DFT results

When anatase TiO2 with 4 P for Ti and 1 Ti vacancy in 12 formula units (lowest arrangement found, stress-free) is calculated with HSE06 on r2SCAN+rVV10 geometries (remark: the same calculation in r2SCAN+rVV10 missed its lab check; the rutile cell is partly reconstructed; the anatase cell is partly reconstructed; these methods wrongly put other TiO2 phases below rutile), the energy with the rutile phase taken as zero is 88.6 meV per formula unit.
We ran HSE06 on r2SCAN+rVV10 geometries on anatase TiO2 with 1 Dy for Ti and 1 Ta for Ti in 16 formula units (lowest arrangement found, stress-free) (remark: the same calculation in r2SCAN+rVV10 missed its lab check; the rutile cell can't hold a distortion that may lower it; the frozen 4f shell biases this method; these methods wrongly put other TiO2 phases below rutile) and found that its energy with the rutile phase taken as zero is -85.6 meV per formula unit.
When α-PbO2-type TiO2 with 4 Sb for Ti and 1 Ti vacancy in 16 formula units (lowest-energy config. found, stress σ = 0) is calculated with HSE06 on r2SCAN+rVV10 geometries (remark: the same calculation in r2SCAN+rVV10 missed its lab check; the rutile cell can't hold a distortion that may lower it; these methods wrongly put other TiO2 phases below rutile; the α-PbO2-type cell's phonons weren't tested), the energy with the rutile phase taken as zero is 30.5 meV per formula unit.
We ran PBEsol on anatase TiO2 with 4 P for Ti and 1 Ti vacancy in 16 formula units (lowest arrangement found, stress-free) (remark: the same calculation in r2SCAN+rVV10 missed its lab check; the rutile cell can't hold a distortion that may lower it; these methods wrongly put other TiO2 phases below rutile) and found that its energy with the rutile phase taken as zero is -16.9 meV per formula unit.